{"formula": "hcp platinum", "case": "(11-20) surface plane, 8.3-Å-thick slab", "xc": "RPBE", "average DOS within approximately ±0.2 eV of the Fermi level [states/eV per atom]": 2.155}
{"formula": "CoNiAl2", "sg": "No. 26", "xc": "revPBE", "average DOS within approximately ±0.2 eV of the Fermi level [states/eV per atom]": 0.660}